Computed values

According to r²SCAN+rVV10, the reaction [C5H7O2]* + MoCl5 → Cl* + [C5H7O2]MoCl4* at a full inhibitor layer of acetylacetone (enol) (bound by Hacac + OH* → C5H7O2* + H2O; 3.1 per nm²), less one molecule per cell, on a-Ta₂O₅ with a surface OH coverage of 4.7 per nm² (lateral cell area: 1.27 nm²) (remark: one patch of a glass that a learned potential made; the slab has a lower form) has a Bader charge of the reacting Ta atom at the transition state of 3.00 e, a Bader charge of the reacting O atom at the transition state of -1.21 e, a Bader charge of the reacting Mo atom at the transition state of 2.18 e and a Bader charge of the reacting Cl atom at the transition state of -0.56 e.